Calculated properties

wurtzite gallium(III) nitride (space group P63mc), Mg-F pair (Mg_Ga–F_i), charge 0, Cs symmetry, local vibrational mode: the 2nd highest of 6, mostly of atoms other than the defect's F and Mg / HSE06 at r²SCAN's lattice (remark: may lie within the host's longitudinal optical band) / ν_harm 768 1/cm
α-cristobalite SiO2(101) with 4.9 single silanols per nm², band of the bend of OH bonded to Si (mixed with the Si-O stretch of OH bonded to Si; one mode per cell) at the reacting site before the step O-MoCl4* + N2H4 → O-MoCl3(NHNH2)* + HCl (earlier: MoCl5 binds at O-H and loses Cl as HCl), 1.6 nm² cell / r²SCAN+rVV10 (remark: such values missed their lab check in r2SCAN+rVV10) / ν̃_harm 897 1/cm
hydroxylated hexagonal La2O3(0001) surface with 10.0 OH/nm², band of the O-H stretch of weakly hydrogen-bonded OH bonded to three La (the higher in wavenumber of 2 such; one mode per cell) at the reacting site before the step O-HfCl3* + H2O → O-HfCl2(OH)* + HCl (earlier: HfCl4 binds at O-H and loses Cl as HCl), 1.2 nm² cell / rev-vdW-DF2 (remark: such values missed their lab check in r2SCAN+rVV10; one of several forms of this termination) / ν̃_harm 3605 1/cm
wurtzite AlN (space group P63mc), interstitial N next to interstitial N, charge -1, C1 symmetry, local vibrational mode: the highest of 3 found about its light atoms, mainly a stretch of N-N / RPBE at r²SCAN's lattice (remark: the defect has a further local mode, which wasn't calculated) / ν_harm 1245 1/cm
H-passivated Si(100)-2×1 surface made up of H–Si–Si–H dimers, band of the Hf-N stretch of N bonded to two C and Hf (mixed with the rock of CH3 bonded to N; symmetric N-C stretch of CH3 bonded to N; 2 modes per cell) at the reacting site after the step Si-H* + HfCp(NMe2)3 → Si-Hf(C5H5)(NMe2)2* + HNMe2, 1.2 nm² cell / r²SCAN+rVV10 (remark: the product may have lower forms) / mean harmonic wavenumber weighted by IR intensity 541 1/cm / vibrational wavenumber in the harmonic approximation with hydrogen exchanged for deuterium 479 1/cm
clean Ru(0001) surface, band of the antisymmetric deformation of CH3 bonded to C (the lower in wavenumber of 2 such; one mode per cell) at the reacting site after the step AlMe2(OiPr) → AlMe(OiPr)* + Me*, 1.0 nm² cell / PBEsol (remark: such values missed their lab check in r2SCAN+rVV10; the product may have lower forms) / ν̃_harm 1341 1/cm
clean Mo(110) surface, band of the rock of CH3 bonded to three Mo (mixed with the Mo-C stretch of CH3 bonded to three Mo; the lower in wavenumber of 2 such; one mode per cell) at the reacting site after the step InMe3 → InMe2* + Me*, 1.1 nm² cell / PBEsol (remark: such values missed their lab check in r2SCAN+rVV10; the product may have lower forms) / ν̃_harm 444 1/cm
zinc blende gallium(III) antimonide (space group F-43m), Ga-H pair (Ga_Sb–H_i), charge -1, Cs but nearly C3v symmetry, local vibrational mode: the highest of 5, an asymmetric Ga-H-Ga stretch / RPBE at r²SCAN's lattice (remark: rough, as the stretch pulls hard on its neighbours) / ω_harm (64-site cell, 1 k-point) 1794 1/cm
amorphous InGaZnO4 with 6.9 OH per nm², band of the bend of OH bonded to two Zn (mixed with the bend of OH bonded to Ga and In; the lower in wavenumber of 2 such; one mode per cell) at the reacting site before the step O-H* + O-AlMe2* → (O)2AlMe* + CH4 (earlier: AlMe3 monomer binds at O-H and loses Me as CH4), 1.2 nm² cell / rev-vdW-DF2 (remark: such values missed their lab check in r2SCAN+rVV10; one small patch, and a learned potential made the glass) / ν̃_harm 808 1/cm
bare Ir(111), band of the antisymmetric N-C stretch of CH3 bonded to N (mixed with the rock of CH3 bonded to N; the higher in wavenumber of 2 such; one mode per cell) at the reacting site before the step NMe2* + H* → HNMe2 (earlier: HNMe2 dissociates at a bond to H), 1.0 nm² cell / r²SCAN+rVV10 (remark: such values missed their lab check in r2SCAN+rVV10) / ν̃_harm 1135 1/cm
(0001) face of beta-Si3N4 carrying 6.0 NH2 sites and 6.0 NH sites per nm², band of the antisymmetric N-H stretch of weakly hydrogen-bonded NH2 bonded to Si (6 modes per cell) at the reacting site before the step N-H* + HfBr4 → N-HfBr3* + HBr, 1.5 nm² cell / PBEsol (remark: such values missed their lab check in r2SCAN+rVV10) / mean harmonic wavenumber weighted by IR intensity 3509 1/cm
(0001)-oriented α-Al2O3 with a hydroxylated surface (15.3 bridging OH sites/nm²), band of the Al-O stretch of OH bonded to two Al (one mode per cell) at the reacting site after the step O-H* + O-SiMe2(NMe2)* → (O)2SiMe2* + HNMe2 (earlier: SiMe2(NMe2)2 binds at O-H and loses NMe2 as HNMe2), 1.4 nm² cell / rev-vdW-DF2 (remark: such values missed their lab check in r2SCAN+rVV10; the product may have lower forms; less sure, as it couples to atoms that were held) / ν̃_harm 647 1/cm
zinc blende indium(III) phosphide (space group F-43m), C-P pair (C_P–P_In), charge +1, C3v symmetry, local vibrational mode: the 2nd highest of 8 found about its light atoms, 2-fold degenerate / HSE06 at r²SCAN's lattice (remark: further local modes may be missing) / ω_harm (64-site cell, 1 k-point) 470 1/cm
monoclinic zirconium oxide, N-Sr pair (N_O–Sr_Zr), charge +3, at a 3-fold site of O, C1 symmetry, local vibrational mode: the highest of 2 / r²SCAN (remark: its lab check passed, but had no case like this) / ν_harm 1269 1/cm / harmonic LVM frequency (defect nitrogen as ¹⁵N instead of ¹⁴N) 1246 1/cm / ¹⁸O-labelled mode wavenumber in the harmonic approximation (label replacing one ¹⁶O at 1.27 Å from the N of the defect) 1251 1/cm
rutile stannic oxide, Sn-site Si, charge 0, D2h symmetry, local vibrational mode: the 3rd highest of 3, in a phonon gap / HSE06 at r²SCAN's lattice (remark: its lab check passed, but had no case like this; may lie within the host's longitudinal optical band) / ν_harm 392 1/cm
hexagonal germanium oxide, F-Si pair (F_O–Si_Ge), charge +1, C1 symmetry, local vibrational mode: the 2nd highest of 9 / PBEsol at r²SCAN's lattice (remark: its lab check passed, but had no case like this; may lie within the host's longitudinal optical band) / ν_harm 1005 1/cm
(001) facet of monoclinic HfO2 hydroxylated to 7.6 bridging OH sites per nm², band of the O-H stretch of hydrogen-bonded OH bonded to two Hf (the highest in wavenumber of 3 such; one mode per cell) at the reacting site before the step O-H* + (O)2HfCl2* → (O)3HfCl* + HCl (earlier: HfCl4 binds at O-H and loses Cl as HCl, then the grafted group loses Cl as HCl to another O-H; one surface proton had also moved), 1.1 nm² cell / PBEsol (remark: such values missed their lab check in r2SCAN+rVV10) / ν̃_harm 3029 1/cm
zinc blende aluminium arsenide (space group F-43m), C-vacancy pair (C_As–v_As), charge 0, Cs symmetry, local vibrational mode: the highest of 11 found about its light atoms, mainly a stretch of Al-C / RPBE at r²SCAN's lattice (remark: the defect has a further local mode, which wasn't calculated) / ω_harm (64-site cell, 1 k-point) 693 1/cm